Computed values

r2SCAN+rVV10//rev-vdW-DF2 predicts that the surface reaction CHC(C)O_ads → CCO_ads + CH_ads at the Al/Ru-terminated (110) surface of RuAl (remark: the same calculation in rev-vdW-DF2 missed its lab check; the slab's lower magnetic state isn't used) has a barrier height from the adsorbed reactant to the transition state of 0.13 eV.
r2SCAN+rVV10 predicts that a Pca2_1 HfO2 (011) slab in vacuum (8 cation layers) (polar axis along c, 3 HF adsorbed on each surface per 37 Å² cell) (remark: not checked against measurements; the bare film is only metastable; sensitive to the arrangement of H) has an ionization energy shift with respect to the bare film (referenced to the bulk band edge, average of both faces) of 1.34 eV.
rev-vdW-DF2 predicts that a supported Sn4 cluster on the bare (10-10) facet of ZnO in the wurtzite (B4) structure (unreacted adsorbed state) (remark: the same calculation in r2SCAN+rVV10 missed its lab check) has a flat-lying to heaped or upright conversion energy of 0.79 eV.
rev-vdW-DF2 gives HCO adsorbed on the Ir(111) surface precovered with 7.8 × 10^14 CO/cm² (1.03 nm² of surface per periodic cell) (remark: the layer rearranges into a higher form than its reference, and a lower one may exist) a shortest C–Ir bond length between adsorbate and surface of 1.96 angstrom, a shortest O–Ir bond length between adsorbate and surface of 2.18 angstrom, a d_C–H of the adsorbed species of 1.11 angstrom and a d_C–O of the adsorbed species of 1.26 angstrom.
DFT-HSE06 gives a regular As-As bond with added O near the interface of Al2O3 on As-terminated In0.5Ga0.5As(001) (1.2 Å into the In0.5Ga0.5As from interface 1, the upper As-terminated (001) face of In0.5Ga0.5As against Al2O3) (remark: one site in one model; the passivant doesn't stay bonded at the defect; the defect moves or rebonds away from this site; not checked against measurements) a passivation reaction energy relative to O2 molecules, with the Fermi level at In0.5Ga0.5As midgap (negative if exothermic) of -2.40 eV and a passivation reaction energy (negative if exothermic) from H2O, releasing H2 (Fermi level at mid-gap of In0.5Ga0.5As) of 0.22 eV.
rev-vdW-DF2//r2SCAN+rVV10 predicts that the reaction MoOCl4 → MoOCl3* + Cl* (dissociative adsorption) on bare Al(111) facet (cell cross-section 1.10 nm² parallel to the surface) (remark: not checked against measurements) has a binding energy before reaction (negative if bound) of -3.21 eV.
r2SCAN+rVV10 predicts that the band of the torsion of OH bonded to Si (one mode per cell) at the reacting site after the step O-SiMe3* + Sn(NMe2)4 → O-Sn(NMe2)3* + SiMe3(NMe2) (earlier: SiMe3(NMe2) binds at O-H and loses NMe2 as HNMe2) on Q³ α-cristobalite SiO2(101) surface (4.9 SiOH nm⁻²) (cell covering 1.6 square nanometres) (remark: not checked against measurements; the product may have lower forms) has an IR intensity per cell with the field normal to the surface of 42 km/mol.
DFT-HSE06 predicts that a Ca dopant on a Ga site neighboring a Zn dopant on a Ga site in hexagonal gallium nitride (charge -1, spin 1/2, about Cs symmetry, nucleus: N with 3 Ga at 1.91 to 1.92 Å and 1 Zn at 2.00 Å, 3.11 Å from the atom with the most spin, mean of 2 alike) has an isotropic part of the nitrogen-14 hyperfine tensor of 1.90 MHz, a dipolar hyperfine coupling T of ¹⁴N (A∥ = A_iso + 2T) of 1.43 MHz, a ¹⁴N NQCC of -0.78 MHz, an electric field gradient asymmetry parameter of 0.20, a spin density integrated over the atom's Voronoi cell of 0.023 electrons and a net s-electron spin within the atom's projector augmented-wave sphere of 0.001 electrons.
DFT-r2SCAN predicts that heavily doped GaP (F-43m) with 3.12% substitution of P by Si ([Si] = 7.7×10²⁰ cm⁻³) (neutral dopants in a periodic supercell, undoped r2SCAN lattice parameters) (remark: not checked against measurements) has an average relative change in lattice parameter for an unconstrained cell of 0.091 %, a doping-induced linear strain coefficient β (ε = βN) of 1.17 Å3 and a calculated bandgap variation arising from impurity-induced lattice strain alone of 0.005 eV.
rev-vdW-DF2 predicts that solid C15H39N4SbSi3 (SMILES C[Si](C)(C)[N]1CCN2CC[N]([Si](C)(C)C)[Sb]1[N]([Si](C)(C)C)CC2) (2 formula units per primitive cell of the R-3 molecular crystal) (remark: this method missed its lab check on differences between like compounds; this functional's sublimation energies depend on the pseudopotentials) has a sublimation energy at 0 K without ZPE of 136.4 kJ/mol, a heat of sublimation at 298 K of 132.6 kJ/mol, an energy cost of breaking up the lattice into free molecules without geometry relaxation of 141.2 kJ/mol and a single-molecule energy change on optimisation in vacuo from the solid-state geometry of -4.8 kJ/mol.
optB88-vdW//rev-vdW-DF2 gives the reaction CH3CH2OH* → CH2CH2OH* + H* on Ru(0001) precovered with 11.8 F per nm² (1.02 nm² cell) (remark: the same calculation in rev-vdW-DF2 missed its lab check on clean surfaces' barriers; the barrier may be too high, as the path starts above the reactants' lowest state) a barrier height from the adsorbed reactant to the transition state of 1.82 eV, a reverse barrier referenced to the products adsorbed separately of 0.22 eV and a ΔEa,app (covered − clean), with gas-phase reference states of 0.35 eV.
TASK predicts that an O vacancy with 2 N in place of 2 O beside it near the interface of amorphous Al2O3 on monolayer MoS2 (z = 1.5 Å into amorphous Al2O3, with z = 0 at interface 1) (remark: one site in one model; shallow levels aren't counted; includes a wider rearrangement of the stack; a more oxidized form may be more stable; its depth differs with its charge) has a charge state of lowest formation energy for EF at the MoS2 monolayer VBM of 3 e and an equilibrium charge state (EF at the 1L-MoS2 CBM) of 0.00 e.
r2SCAN+rVV10 gives a Si atom (bonded to 2 F, and to O of the surface) of intact adsorbed SiF2 on pristine α-Al2O3(0001) (at a coverage of 0.73/nm²) (remark: partly dissociated, with a bond stretched by over 18%; at best metastable, as a reacted form is lower) a min. Si-F bond distance of 1.61 angstrom, a longest Si–F bond length of 1.89 angstrom, a r(Si_ads–O_surf) of 1.77 angstrom and a Δz above the uppermost heavy atom of the adsorbate-free surface of 1.7 angstrom.
r2SCAN+rVV10 predicts that Zr(NEtMe)4 adsorbed on a free monolayer of h-BN (molecular adsorption, coverage 0.74 nm⁻²) (remark: not checked against measurements) has an adsorbate binding energy Eb (more negative = stronger binding) of -0.79 eV.
transition-state theory on HSE06-D3(BJ)//r2SCAN+rVV10 predicts that the reaction H(g) + SiH2Cl* → SiH2* + HCl(g) (abstraction by a radical) at a surface C atom on otherwise H-covered diamond(110) (a neighbouring C bears H, 1.07 nm² cell) (remark: r2SCAN+rVV10 missed its lab check on barriers) has a log10 r (r in s⁻¹ per free site), from the gas phase at 1 Torr and 700 °C of 3.2, a log10 r (r in s⁻¹ per free site), from the gas phase at 1 Torr and 900 °C of 3.6 and a log10 r (r in s⁻¹ per free site), from the gas phase at 1 Torr and 1100 °C of 3.9.
TASK on r2SCAN+rVV10 geometries predicts that MoTe2 (2H polytype, P63/mmc) containing 2.6×10²⁰ Ta atoms per cm³ on 2% of its Mo lattice sites (non-SOC calculation, bulk layered phase, ordered array of charge-neutral dopants, undoped lattice constants from r2SCAN+rVV10) (remark: not checked against measurements) has an E_VBM − EF (pristine host, rigid bands, equal hole concentration) of 0.090 eV and a N(EF) of the undoped host with rigid bands at the same hole concentration of 5.7e+21 per eV per cm³.
HSE06 on r2SCAN+rVV10 geometries gives α-PbO2-structured TiO2 with 1 Sc_Ti and 1 P_Ti substitutions in 16 formula units (most stable of the configurations tested, unstressed, P1 space group) (remark: not checked against measurements; the α-PbO2-type cell's phonons weren't tested) a calculated band-gap energy of 4.31 eV.
DFT-PBEsol predicts that the band of the Si-H stretch of SiH bonded to three Si (the 3rd highest in wavenumber of 3 such; one mode per cell) at the reacting site after the step Si-H* + Ir(acac)3 → Si-Ir(acac)2* + Hacac on Si(100)-(2×1), with one H on each dimer atom (1.2 nm² cell) (remark: the product may have lower forms) has an average length of the stretching bonds of 1.510 angstrom.
DFT-HSE06 predicts that interstitial O near the SiO2/Si0.75Ge0.25(110) interface, with Si0.75Ge0.25 strained to match Si (site in a-SiO2 at 3.3 Å from interface no. 1, coordinated by 2 Si in the 0 state and by 2 Si in the -2 state) (remark: one site in one model; its rebonding leaves an atom further out short of a bond; this method missed its lab check; includes rebonding) has a position of the vertical -1 → 0 level above the top of the valence band of Si0.75Ge0.25 of 0.04 eV, a reorganisation energy released in charge state 0 after vertical charge transition from -1 of 0.36 eV and a ΔQ = (Σ mi ΔR_i²)^½ between charge states 0 and -1 of 4.4 amu^½ Å.
r2SCAN+rVV10 predicts that the reaction Se-Se + H2 → Se-H + H-Se of one molecule with one Se-Se bond in amorphous As2Se3 (at one 2.37 Å bond picked as typical, with the attacked Se bonded to 1 Se and 1 As, and the leaving Se to 1 Se and 1 As at an angle of 101° to the bond, at the transition state) (remark: a learned potential made the glass; other bonds change too) has a partial charge of the attacked selenium from Bader analysis of -0.39 e, a partial charge (Bader) on the leaving Se of -0.10 e, a net Bader charge on the reacting molecule's attacking H of 0.07 e and a Bader charge of the transferred hydrogen of -0.09 e.
DFT-HSE06 gives Ca on Al's site next to interstitial H in wurtzite AlN [P63mc] (charge +1, spin 1/2, about C1 symmetry, nucleus: Al with 4 N at 1.86 to 1.90 Å, 1.9 Å from the atom with the most spin) (remark: the isotropic part lacks core polarization) a ²⁷Al principal hyperfine constant Aii (smallest in magnitude) of -26.3 MHz, a principal ²⁷Al hyperfine coupling of second-largest magnitude of -28.6 MHz and a largest-magnitude principal component of A(²⁷Al) of -29.4 MHz.
r2SCAN+rVV10 predicts that a C atom (bonded to 3 H and C; 2.7 Å above the adsorbate-free surface's top heavy atom) of intact adsorbed W(NtBu)2(NMe2)2 on bare C54-phase TiSi2(001) (at a coverage of 0.64/nm²) (remark: the thin slab distorts; the surface is metastable, as it has a lower form; partly dissociated, with a bond stretched by over 18%; a bond of the surface opens) has a min. C-H bond distance of 1.09 angstrom, a longest C–H bond length of 1.11 angstrom and a r(C-C) of 1.54 angstrom.
DFT-r2SCAN predicts that the coherent Rh(111)/Ru(0001) interface doped with Ti (A = 0.75 nm² per solute, coincidence lattice of 1:1 surface meshes, azimuthal rotation 0°, Ru strained by -0.6% and -0.6%) (remark: not checked against measurements; an idealized interface, with no sites tried inside the Ru; the host has moments that may be an artifact; the conductor would break within itself first) has an energy of segregation to the free ruthenium fracture surface from substitutional solution in bulk rhodium (negative when exothermic) of 1.88 eV.
DFT-r2SCAN predicts that SiC [F-43m] (in compression along [110], other stresses relaxed) (remark: past the first instability in r2SCAN) has a [001] lateral strain at a longitudinal compressive strain of 24% of 6.8 %.